Calculated properties

Na2SnGeCl6 in R3, -1.5% uniaxial strain along [1-100], other dimensions held by PBEsol → static dielectric constant 12.5
LiAg3TiSe4 in P-43m by r²SCAN → static dielectric constant 13.2
ScBSe3 in R-3c by PBEsol → static dielectric constant 18.9
CuAg2Al3S6 in C2 by r²SCAN → static dielectric constant 7.7
MgLaCuP2 in P3m1, -0.8% biaxial strain in the (11-20) plane by r²SCAN → static dielectric constant 19.6
ordered Cd0.5Mg0.5S0.5Se0.5 in R3m, biaxially strained by -0.75% in the (0001) plane by PBEsol (remark: doubtful) → static dielectric constant 8.5
BaSb2O6 in Pbam by PBEsol → static dielectric constant 15.2
MgZnS2 in Cm by PBEsol → static dielectric constant 7.8
ordered Mg0.25Zn0.25Cd0.5Te in Cm, biaxially strained by -1.5% in the (010) plane by PBEsol (remark: doubtful) → static dielectric constant 10.5
CaMg2Ga2N4 in Cm by r²SCAN → static dielectric constant 16.5
HfSnGe2O8 in Cm by PBEsol → static dielectric constant 12.4
Pb2SbAsO4I2 in Amm2 by PBEsol (remark: doubtful: two programs disagree under PBEsol) → static dielectric constant 33.1